Simulation summary

[r²SCAN] In2Al5GaAs8 (Imm2, no. 44): mean Al–neighbor distance (4 nearest neighbors) = 2.472 angstrom
[GGA-PBEsol] AlIn3P2As2 (Fmm2): mean Al–neighbor distance (4 nearest neighbors) = 2.422 angstrom
[GGA-PBE] GaAl2InO6 (Cm): mean Al–neighbor distance (4 nearest neighbors) = 1.920 angstrom, mean In–neighbor distance (4 nearest neighbors) = 2.019 angstrom
[GGA-PBEsol] AlIn2GaAs2Sb2 (Pmm2, no. 25): mean Al–neighbor distance (4 nearest neighbors) = 2.585 angstrom
[GGA-PBEsol] ScAlN2 (Cm): mean Al–neighbor distance (4 nearest neighbors) = 1.914 angstrom, mean Sc–neighbor distance (4 nearest neighbors) = 2.113 angstrom
[GGA-PBEsol] InGaScAlO6 (Cm, no. 8): mean Al–neighbor distance (4 nearest neighbors) = 1.820 angstrom, mean Sc–neighbor distance (4 nearest neighbors) = 1.995 angstrom
[GGA-PBE] Ga2AlInO6 (Cm, no. 8): mean Al–neighbor distance (4 nearest neighbors) = 1.812 angstrom, mean In–neighbor distance (4 nearest neighbors) = 2.154 angstrom
[GGA-PBE] GaAlO3 (Cm, no. 8): mean Al–neighbor distance (4 nearest neighbors) = 1.862 angstrom
[GGA-PBE] In2AlN3 (Cm): mean Al–neighbor distance (4 nearest neighbors) = 1.942 angstrom
[GGA-PBE] Al3InP2AsSb (Pmm2, no. 25): mean Al–neighbor distance (4 nearest neighbors) = 2.506 angstrom